reduced-density amorphous InGaZnO4 (ρ = 4.75 g cm⁻³), Zn atom (bonded to 4 O at 1.91 to 1.99 Å), defect-free, quenched sample 3
functional: LAK on r²SCAN geometries
remark: such values missed their lab check; a learned potential made the glass; the sign means little, as η is near 1
quadrupole coupling C_Q of ⁶⁷Zn: 22.2 MHz